Calculated properties

CdIn2PdTe4 [I-42m, no. 121] / DFT-HSE06 / theoretical electronic band gap 0.00 eV
CsCdAl2As3 [Ama2] / DFT-r2SCAN / theoretical electronic band gap 0.79 eV
Ag16MnAl7SiB7O32 [P1] / DFT-HSE06 / theoretical electronic band gap 1.22 eV
Cd2CuInS4 [I-42m, no. 121] / r2SCANh / theoretical electronic band gap 1.32 eV
Ag15CuTa15NbO48 [R3] / r2SCANh / theoretical electronic band gap 1.94 eV
AgBa24In15P32 [P1, no. 1], NM calculation / HSEsol / theoretical electronic band gap 0.33 eV
Ca3Ge2Li4N6 [C2/m, no. 12] / DFT-HSE06 / theoretical electronic band gap 3.93 eV
CsBO2 [R-3c] / r2SCAN+rVV10 / theoretical electronic band gap 4.37 eV
Ir2O4Tl [Pmmn, no. 59], NM calculation / DFT-r2SCAN / theoretical electronic band gap 0.00 eV
AgF5Ge [C2/c, no. 15] / DFT-HSE06 / theoretical electronic band gap 4.37 eV
BiO9V3 [C2221, no. 20] / DFT-HSE06 / theoretical electronic band gap 3.95 eV
Ca5Ge9O24Tl [Cm, no. 8] / DFT-HSE06 / theoretical electronic band gap 1.83 eV
CaHg2Cd2O4(OH)Cl [R-3m] / HSE06+D3 / theoretical electronic band gap 2.56 eV
Ga7O48Pd2Sc23 [P1, no. 1] / DFT-HSE06 / theoretical electronic band gap 2.64 eV
BaBeF4O2Si [P21, no. 4] / DFT-HSE06 / theoretical electronic band gap 7.68 eV
F6PbZn [R-3, no. 148] / r2SCAN+rVV10 / theoretical electronic band gap 2.53 eV